First-principles data

With HISS, we obtain for Zn on Hf's site near the interface of amorphous HfO2 on amorphous InGaZn4O7 (1.1 Å into the amorphous HfO2 from interface 2, at a site bonded to 6 O) (remark: one site in one model; shallow levels aren't counted) a stable charge with the Fermi level at the VBM of amorphous InGaZn4O7 of 0.00 e and a stable charge with the Fermi level at the CBM of amorphous InGaZn4O7 of -2 e.